First-principles data

- α-Al2O3 (R-3c), Cl on O's site next to Cl on O's site, charge +1, spin 1/2, about C1 symmetry, nucleus: O with 4 Al at 1.84 to 1.97 Å, 2.63 Å from the atom with the most spin: r2SCAN on HSE06 geometries (remark: this charge is never the stable one; in a test radical the isotropic part was over 25% off the all-electron value) isotropic ¹⁷O hyperfine coupling a -126 MHz, axial ¹⁷O hyperfine coupling b (A∥ = a + 2b) -11.6 MHz
- an extra F atom in amorphous Ta50N32O18, mean over cells, without zero-point energy: PBEsol on rescaled r2SCAN geometries (remark: not checked against measurements; a site's energy may be too low, if the glass itself settled; a cell of the glass isn't fully settled; a most stable site has a host atom moved to another place, and a lower one may have been missed; a learned potential made the glass) solution energy at the most stable site (per atom, from F2 gas) -4.22 eV
- intermediate of the gas-phase ligand exchange Hf(N(CH3)2)4 + AlCl3 → Hf(N(CH3)2)3Cl + Al(N(CH3)2)Cl2, singlet, with both the old and the new bonds: ωB97X-D3(BJ) entropy at 298 K and 1 bar relative to the separated reactants -203.2 J/(mol K), total Hirshfeld charge on the first reactant's atoms 0.18 e
- bixbyite In2O3 (Ia-3), molybdenum atom occupying an indium lattice site next to interstitial oxygen, charge 0, spin 1/2, on the In site with 6 O at a mean 2.19 Å, about C1 symmetry, nucleus: In with 6 O at 2.12 to 2.22 Å, 3.66 Å from the atom with the most spin: PBEsol on HSE06 geometries (remark: rough, as it's sensitive to the k-mesh; the isotropic part lacks core polarization) isotropic ¹¹⁵In hyperfine coupling a 52.8 MHz, axial ¹¹⁵In hyperfine coupling b (A∥ = a + 2b) 2.08 MHz
- Sn_1 on Ir(111): r2SCAN+rVV10 (remark: this method missed its lab check on metal adatoms) adsorption energy from the free atom (negative if bound) -4.960 eV
- amorphous Al2O3 on amorphous SiO2, Si atom (bonded to 1 H at 1.46 Å and 3 O at 1.59 to 1.69 Å; bonded to the added H; 0.1 Å into the amorphous Al2O3 from the interface) at an O vacancy with added 2 H (charge +2; 0.4 Å into the amorphous Al2O3 from the interface) in a stack: HSE06 ΔSCF (remark: atoms' shifts narrowly missed their lab check; one small model of the interface; includes a wider rearrangement of the stack; the frozen core made Si's shifts 12% too large in test molecules; includes this model's interface dipole) core-level Si 2p binding-energy shift (relative to the mean line inside the amorphous SiO2 without the defect) 0.37 eV
- GaSb-I, silicon atom occupying an antimony lattice site next to a tellurium atom occupying an antimony lattice site, in its lowest form at each charge: r²SCAN (remark: not checked against measurements) lowest principal value of the elastic dipole (positive if it expands the crystal) (charge 0) -4.0 eV, middle principal value of the elastic dipole (positive if it expands the crystal) (charge 0) -4.0 eV, highest principal value of the elastic dipole (positive if it expands the crystal) (charge 0) -3.7 eV
- amorphous In-Zn oxide (In:Zn = 1:2), Zn atom (bonded to 5 O; to 6 O without the defect; 2.33 Å from the defect) at an O vacancy (charge 0; the missing O was bonded to 4 Zn; nearest metals Zn at 1.4 Å, Zn at 1.6 Å, Zn at 1.7 Å, Zn at 2.3 Å and Zn at 3.1 Å): r²SCAN (remark: not checked against measurements; a learned potential made the glass; with the core hole its sign may differ) initial-state Zn 1s binding-energy shift (relative to its element's mean in the defect-free film) 0.26 eV, initial-state Zn 1s binding-energy shift (relative to the same atom without the defect) 0.30 eV